formula & space group & system & theory & remark & result \\
\hline
added Ir atom in a-HfSiO₄ & - & charge +2, Fermi level at mid-gap, mean over cells' lowest sites & PBEsol on r2SCAN geometries & not checked against measurements; a learned potential made the glass & formation energy with μ_Ir = E(bulk Ir) 4.82 eV; solution energy relative to a free iridium atom -3.56 eV \\
isolated neutral Zr–Ag atom pair & - & lowest electronic state found, spin-unrestricted & scalar-relativistic r2SCAN & - & number of unpaired electrons (nα − nβ) at r = 0.3 Å 1; number of unpaired electrons (nα − nβ) at r = 0.35 Å 3; number of unpaired electrons (nα − nβ) at r = 0.4 Å 3; number of unpaired electrons (nα − nβ) at r = 0.5 Å 3; number of unpaired electrons (nα − nβ) at r = 0.6 Å 5; number of unpaired electrons (nα − nβ) at r = 0.7 Å 3 \\
Ir & Fm-3m & freestanding 3 nm (110) film, 22 atomic layers & PBEsol on rescaled r2SCAN geometries & this method missed its lab check on elements' work functions & electron work function 5.04 eV \\
gas-phase DEA reaction MoFCl₂ + e⁻ → MoCl₂⁻ + F & - & - & ωB97M-V//ωB97X-D3(BJ) & not checked against measurements & 0 K thermochemical threshold energy 2.86 eV \\
chlorinated monoclinic HfO₂(-111) surface with 2.3 terminal and 6.9 bridging Cl atoms per nm² & - & reaction Cl* + BuSH → SBu* + HCl (BuSH = butanethiol), 1.31 nm² cell & r2SCAN+rVV10 & includes the strain of a crowded layer & S–Hf bond length of the newly formed bond in the product 2.49 Å \\
gas-phase dissociation tBu-dad⁻ → (CH3)3CNCHCHN + tBu⁻ & - & parent molecule: 1,4-di-tert-butyl-1,4-diazabutadiene & ωB97M-V//ωB97X-D3(BJ) & not checked against measurements & dissociation energy at 0 K 3.48 eV \\
reaction OH* → H* + O* on N-terminated ε-TaN(10-11) & - & - & harmonic transition-state theory on RPBE//rev-vdW-DF2 & - & lg(k_fwd/s⁻¹) at 200 °C 7.3; lg(k_fwd/s⁻¹) at 300 °C 8.3; lg(k_fwd/s⁻¹) at 400 °C 9.0; log10 of the reverse rate constant in s⁻¹ at 300 °C, per site at unit coverages -1.8 \\
adsorbed AlCl₃ on bare Ni(111) & - & coverage 1.20 per nm², intact & r2SCAN+rVV10 & at best metastable, as a reacted form is lower in r2SCAN+rVV10 & net Bader charge of the adsorbate 0.08 e; adsorbate-induced work function change 0.56 eV; size of the Hirshfeld-partitioned spin moment on the adsorbed species 0.02 μB \\